| Crystal | Space group | Case | Theory | Remark | Result |
|---|---|---|---|---|---|
| monoclinic La6SiP2Se3 | No. 12 | neutral P vacancy, 36-atom cell | HSE06 | - | DOS near EF (about ±0.4 eV) 0.313 states/eV per atom |
| tetragonal Pt8In(100) slab | No. 139 | 12.6 Å film | HSE12s | doubtful: it includes the strain energy of another functional's geometry | surface energy per unit area 2.1 J m-2 |
| tetragonal VZn2Ga | No. 123 | neutral Zn-on-Ga antisite, 32-atom cell | LDA | - | DOS near EF (about ±0.4 eV) 0.411 states/eV per atom |
| orthorhombic Cu5Sn(100) slab | No. 65 | 3.8 Å film | r²SCAN+SOC | doubtful: it includes the strain energy of another functional's geometry | surface energy per unit area 1.3 J m-2 |